Calculated properties

We ran HSE06 ΔSCF on r²SCAN+rVV10 geometries on a surface Zn atom (bonded to 3 O, and to P of the adsorbate; 1.6 Å below the adsorbate-free surface's top heavy atom) beside intact adsorbed PH3 on pristine surface of amorphous InGaZnO4 (coverage 0.86 × 10¹⁴ cm⁻²) (remark: its lab check passed, but had no case like this; one small patch, and a learned potential made the glass) and found that its Zn 2p3/2 CLS relative to the substrate component is 0.54 eV.